First-principles data

Within r2SCAN-D4//ωB97X-D3(BJ), the gas-phase reaction Si(CH3)3(N(CH3)2) + SiCl(OSiH3)3 → SiCl(CH3)3 + Si(OSiH3)3(N(CH3)2) (second reactant: a molecular model of a chloride; surface modeled: silica) (remark: not checked against measurements) is found to have an enthalpy of reaction at 298 K of -30.5 kJ/mol.

the reaction MoBr<sub>2</sub>* + H* → MoBr* + HBr* on the Mo(110) surface was studied in optB88-vdW//rev-vdW-DF2 (remark: this method puts whole depositions too far uphill), where its reaction energy relative to isolated adsorbed species, without coadsorbate interactions equals 2.50 eV.

Within scalar-relativistic MP2, an isolated pair of neutral Ti and Co atoms (lowest electronic state found, head-on collision, by centre-of-mass energy) (remark: not checked against measurements; far from CCSD(T), as second order isn't enough) is found to have an internuclear separation at closest approach for E = 30 eV of 1.069 Å.

a Ge dangling bond with three Ge back-bonds in the near-interface region of Ge(001) covered by HfO<sub>2</sub> (0.7 Å into the Ge from interface 2, the lower (001) face of Ge against HfO2, total charge 0, reaction: Ge• + H2 → Ge-H + H) was studied in RPBE (remark: one path at one site in one model; the released atom ends up bonded, not free; an end point may not be fully relaxed; more than one step, with one saddle converged; not checked against measurements), where its ΔE<sub>TS</sub> vs. DB⁰ + H<sub>2</sub>(g) equals 1.76 eV.

rock-salt LaTe was studied in PBEsol + Boltzmann transport with electron-phonon scattering (remark: the same calculation in r2SCAN missed its lab check on Hall coefficients for a constant mean free path; without dispersion, so weakly bound layers or chains may lie too far apart), where its initial slope dρ_H/dB of the ordinary Hall resistivity at 295 K (negative if electron-like) equals -3.78 ×10⁻¹⁰ m³/C and its phonon-limited Hall mobility μ<sub>H</sub> at 295 K equals 17 cm² V⁻¹ s⁻¹.

Within r2SCAN + SOC + Boltzmann transport with a constant mean free path, Heusler ScPd<sub>2</sub>Sn (Fm-3m) (r2SCAN structure) (remark: the same calculation in r2SCAN missed its lab check) is found to have a n<sub>H</sub>(295 K) from the magnitude of the mean Hall coefficient of 1.65 ×10²² cm⁻³ and a Hall mobility per nm of mean free path at 295 K of 2.68 cm² V⁻¹ s⁻¹.

the gas-phase ion-pair formation e⁻ + GeH2(GeH3) → GeH(GeH3)⁺ + H⁻ + e⁻ was studied in r2SCAN-D4//ωB97X-D3(BJ) (remark: not checked against measurements), where its thermochemical threshold at 0 K equals 10.10 eV.

the CH<sub>2</sub>CHCHC adsorbate on the Si termination of TiSi(210) (axis convention b < c < a) was studied in rev-vdW-DF2, where its adsorbate net charge from Bader charge analysis equals -1.66 e, its adsorption-induced work function shift Δφ for a surface area of 0.97 nm² per adsorbate equals -0.12 eV and its highest harmonic wavenumber of the adsorbate equals 3103 1/cm.

pseudomorphic platinum on osmium (0001) (3 monolayers) was studied in r2SCAN+rVV10, where its surface work function equals 5.89 eV, its minimum first-layer–substrate Os distance equals 2.76 Å, its Bader atomic charge averaged over the first layer equals -0.12 e, its abs(m<sub>s</sub>) per atom in the topmost layer, Hirshfeld partitioning equals 0.00 μB and its top-layer ε<sub>d</sub> relative to E<sub>F</sub> equals -2.32 eV.

MoCl5 adsorbed on a full inhibitor layer of aniline (bound by aniline → aniline*; 1.8 per nm²) on bare Pt(111) (1.67 nm² cell, gas at 10 Pa) was studied in transition-state theory on rev-vdW-DF2//r2SCAN+rVV10 (remark: not checked against measurements; with estimated vibrations), where its log10 of the fractional coverage of physisorbed or chemisorbed intact molecules in equilibrium with the gas at 400 °C, not counting reactions equals -0.2.

The reaction O-Zr(NMe2)3* + H2O + H2O → O-Zr(NMe2)2(OH)* + HNMe2 + H2O (co-reactant's ligand exchange; following O-H* + Zr(NMe2)4 → O-Zr(NMe2)3* + HNMe2; the grafted Zr is bonded to one O and one OH of the surface) on α-cristobalite SiO2(101) with 4.9 single silanols per nm² (1.63 nm² cell) was studied in ωB97M-V//r2SCAN+rVV10 (remark: not checked against measurements), where its coadsorption energy of the two molecules prior to reaction (negative when bound) equals -1.32 eV, its reaction energy with both reactants and products at infinite separation equals -0.62 eV, its pre-desorption reaction energy, from separated reactants to adsorbed products equals -1.73 eV and its total desorption energy for the two gaseous byproducts equals 1.11 eV.

A vacancy of Al in alpha-Al2O3 (R-3c) (charge -2, spin 1/2, about C1 symmetry, nucleus: O with 4 Al at 1.84 to 1.98 Å, 2.62 Å from the atom with the most spin) was studied in hybrid DFT (HSE06), where its ¹⁷O A<sub>iso</sub> equals -1.50 MHz, its ¹⁷O dipolar hyperfine coupling T (A∥ = a<sub>iso</sub> + 2T) equals -3.79 MHz, its nuclear quadrupole coupling constant of ¹⁷O equals 2.19 MHz, its EFG asymmetry parameter η equals 0.43, its site spin magnetisation (Voronoi-cell integration) equals 0.018 electrons and its p contribution to the site's PAW-sphere spin magnetisation equals 0.017 electrons.

Within rev-vdW-DF2, CH<sub>3</sub>CHC bound to the silicon-terminated (10-11) face of hexagonal-phase MoSi<sub>2</sub> is found to have an adsorbate net charge from Bader charge analysis of -1.44 e, an adsorption-induced work function shift Δφ for a surface area of 1.07 nm² per adsorbate of -0.46 eV and a highest harmonic wavenumber of the adsorbate of 3028 1/cm.

Within harmonic transition-state theory on rev-vdW-DF2, *Al(CH<sub>3</sub>CH(CH<sub>2</sub>)CH<sub>3</sub>)3F + *IrF<sub>5</sub> → *Al(CH<sub>3</sub>CH(CH<sub>2</sub>)CH<sub>3</sub>)2F + *Ir(CH<sub>3</sub>CH(CH<sub>2</sub>)CH<sub>3</sub>)F<sub>5</sub> over IrAl(110) (Al/Ir-terminated) (remark: this method missed its lab check on barriers; a bond is so stretched that an adsorbate may be little more than its pieces; the path may rise further; the barrier may be far too high, as the path may not begin at the reactant's lowest pose; the path may not begin at the reactant's pose; only an estimate, as no saddle converged) is found to have a log₁₀(k<sub>1</sub>/s⁻¹), forward step, per site with θ = 1 for each adsorbed reactant, T = 200 °C of -20.1, a log₁₀(k<sub>1</sub>/s⁻¹), forward step, per site with θ = 1 for each adsorbed reactant, T = 300 °C of -14.3, a log₁₀(k<sub>1</sub>/s⁻¹), forward step, per site with θ = 1 for each adsorbed reactant, T = 400 °C of -10.1 and a log10 of the backward rate constant in site⁻¹ s⁻¹ at 300 °C and unit coverages of -21.2.

C in an interstitial position in monoclinic HfO<sub>2</sub> (P2<sub>1</sub>/c) (net spin 1 μB at charge +1 and 0 μB at charge 0) was studied in DFT (r2SCAN) (remark: the host also self-traps holes; such barriers missed their lab check, and real ones can be far lower), where its classical hole trapping barrier from configuration-coordinate potential energy curves, defect charge 0 before capture equals 0.55 eV and its non-radiative hole-capture barrier by Marcus theory, starting from charge state 0 equals 0.36 eV.

Ca/Hf co-substituted wurtzite AlN with cation-site fractions of 12.5% Ca and 12.5% Hf (stress-free, one quasi-random Al36Ca6Hf6N48 cell) was studied in hybrid DFT (HSE06) (remark: the same calculation in r2SCAN+rVV10 missed its lab check), where its ion-clamped dielectric constant perpendicular to c equals 4.59 and its high-frequency dielectric constant parallel to the c axis equals 4.80.

The reaction AlMe2(OiPr) → AlMe(OiPr)* + Me* (dissociative adsorption) on unpassivated β-Si<sub>3</sub>N<sub>4</sub>(0001) (1.50 nm² cell) was studied in r2SCAN+rVV10 (remark: this method missed its lab check on barriers; no saddle was found; the barrier from the intact adsorbed state is unknown), where its reaction barrier referenced to the starting point of the path equals 0.00 eV.

the H-transfer step from adsorbed BH<sub>2</sub> to the Ir(111) surface, BH<sub>2</sub>* → BH* + H* was studied in harmonic transition-state theory on rev-vdW-DF2 (remark: this method missed its lab check on barriers), where its log10 of the forward rate constant in s⁻¹ at 200 °C equals 13.0, its log10 of the forward rate constant in s⁻¹ at 300 °C equals 13.0, its log10 of the forward rate constant in s⁻¹ at 400 °C equals 13.1 and its log10 of the backward rate constant in site⁻¹ s⁻¹ at 300 °C and unit coverages equals 9.0.

Within LC-ωPBE-D3(BJ)/SMD//B3LYP-D4, the aqueous-phase reaction [Si(OH)<sub>3</sub>(SiH<sub>2</sub>BH<sub>3</sub>)]⁻ + CH<sub>3</sub>C(O)OOH → [Si(OH)<sub>3</sub>(OSiH<sub>2</sub>BH<sub>3</sub>)]⁻ + CH<sub>3</sub>COOH (undissociated molecules at 1 mol/L in pure water, no explicit solvent) (remark: checked against only a few measurements) is found to have a reaction Gibbs energy Δ<sub>r</sub>G at 25 °C of -540.9 kJ/mol.

the reaction Ru(EtCp)2(g) + 3/2 SiH3Cl(g) → RuSi(s) + 2 cyclo[C(CHCH3)CHCHCHCH](g) + 1/2 SiHCl3(g) + 3 H2(g) was studied in ωB97M-V with measured sublimation enthalpies and rev-vdW-DF2's formation energy of the solid (remark: this method missed its lab check), where its Δ<sub>r</sub>H(298 K) equals 1.10 eV.

Si<sub>2</sub>H<sub>6</sub>* → SiH<sub>3</sub>SiH<sub>2</sub>* + H* on Rh(111) precovered with 4.0 Cl/nm² (1.01 nm² cell) was studied in harmonic transition-state theory on RPBE//rev-vdW-DF2 (remark: a bond is so stretched that an adsorbate may be little more than its pieces; an adsorbed state may be short-lived; the saddle is mainly another motion than the bond's breaking), where its log10 of the backward rate constant in site⁻¹ s⁻¹ at 300 °C and unit coverages equals -9.9.

A surface Ti atom (bonded to H and 8 Si; level with the adsorbate-free surface's top heavy atom) beside intact adsorbed AlEt3 on pristine (001) facet of C54-type TiSi<sub>2</sub> (coverage 0.64 per nm²) was studied in r2SCAN+rVV10 (remark: the thin slab distorts; the surface is metastable, as it has a lower form), where its internuclear distance of the titanium-hydrogen bond equals 2.19 Å, its minimum bond distance r<sub>min</sub>(Ti–Si) equals 2.56 Å and its longest Ti-Si bond distance equals 2.86 Å.

Within HISS, O vacancy with added N near the amorphous Al<sub>2</sub>O<sub>3</sub>/amorphous InGaZnO<sub>4</sub> interface (6.4 Å into the amorphous InGaZnO4 from interface 1) (remark: one site in one model; a metastable level in HSE06; the same calculation in HSE06 missed its lab check) is found to have a 0/-1 trap level above the valence band edge of amorphous InGaZnO<sub>4</sub> of 2.13 eV.

Within PBEsol ΔSCF on r2SCAN geometries, a substitutional C atom adjacent to a substitutional Te atom in Si (charge 0, atom: C with 3 Si at 1.87 to 1.88 Å, part of the defect) (remark: such values missed their lab check; one k-point can split like atoms by about 0.3 eV) is found to have a C 1s binding energy minus that of carbon substituting for silicon in charge state 0 of -1.71 eV.

Within DFT (r2SCAN), an O atom (bonded to 2 In and 1 Zn; 3.55 Å from the defect) at an O vacancy holding two H (charge 0; as two H on metals; the missing O was bonded to 2 In and 2 Zn; nearest metals In at 1.9 Å, In at 2.2 Å, Zn at 2.3 Å, Zn at 2.3 Å and Ga at 3.4 Å) in InGaZnO<sub>4</sub> (amorphous, low density, 5.24 g/cm³) (remark: such values missed their lab check; a learned potential made the glass) is found to have a ¹⁷O quadrupole coupling constant (C_Q) of 5.08 MHz and an EFG asymmetry parameter η of 0.29.

Within r2SCAN+rVV10//rev-vdW-DF2, the reaction NbH3Cp2* + H* → NbH3(Cp)* + CpH* on Si-terminated NbSi2(10-12) (remark: the same calculation in rev-vdW-DF2 missed its lab check; the saddle is only one stage's, and another may be higher; the barrier may be far too high, as the path may not begin at the reactant's lowest pose; DFT didn't follow the whole path) is found to have an activation energy relative to the separately adsorbed reactants of 1.57 eV.

As on O's site in beta-Ga2O3 (C2/m) (threefold (two tetrahedral Ga neighbors) O site, charge +1, no free-carrier scattering, 1e20 defects/cm³, averaged over directions) was studied in r2SCAN + T-matrix and Boltzmann transport (remark: this method missed its lab check on dopants that give free carriers), where its LTC at 300 K with the defect modelled solely by its mass difference ΔM equals 17.6 W/m-K.

Within r2SCAN+rVV10, an inhibitor layer of benzotriazole (bound by benzotriazole → C6H5N3*) on bare ruthenium(0001) (1.57 nm² cell, 0.6 molecules per nm²) is found to have a mean C–Ru bond distance between adsorbate and surface of 2.37 Å, a mean N–Ru bond distance between adsorbate and surface of 2.08 Å, a mean Bader charge of the largest adsorbed fragment of a molecule of -1.51 e and a change in the cell's dipole moment from the uninhibited surface (positive if its positive end points outward) of 0.58 e Å.

the transition state of the gas-phase ligand exchange WOCl4 + SiH2I2 → WOCl3I + SiH2ClI (singlet path) was studied in ωB97X-D3(BJ), where its d(W–Cl) of the breaking bond equals 2.68 Å, its Mayer bond order for the W-Cl bond being cleaved equals 0.43, its d(Si–I) of the breaking bond equals 2.69 Å, its Mayer bond order for the Si-I bond being cleaved equals 0.66, its length of the forming W–I bond equals 2.76 Å and its MBO of the forming W–I bond equals 0.71.

Within r2SCAN+rVV10, Yb-substituted AlN in the zinc blende structure, with an Yb cation site fraction of 4.17% (stress-free, one quasi-random Al46Yb2N48 cell) is found to have an effective coordination number of Al of 4.0, an average bond length of Al of 1.895 Å, an effective coordination number of Yb of 4.0, an average bond length of Yb of 2.138 Å, an effective coordination number of N of 3.9 and an average bond length of N of 1.899 Å.

Within DFT-PBEsol, wurtzite-type AlN with erbium substituted on 8.33% of the cation sites (stress-free, one quasi-random Al44Er4N48 cell) (remark: the same calculation in HSE06 missed its lab check; 4f levels left out) is found to have a calculated band gap (counting any defect levels) of 3.57 eV.

Within r2SCAN on r2SCAN+rVV10 geometries, a surface Al atom (bonded to 6 Ni and 4 Al, and to I of the adsorbate; 0.1 Å above the adsorbate-free surface's top heavy atom; one of 2 alike) beside intact adsorbed TiI4 on clean NiAl(110) surface (coverage 1.08 per nm²) (remark: at best metastable, as a reacted form is lower) is found to have a Bader effective charge of aluminum in the ground state of 1.63 e and a Bader atomic charge q(Al) in the core-hole final state, hole charge counted of 0.03 e.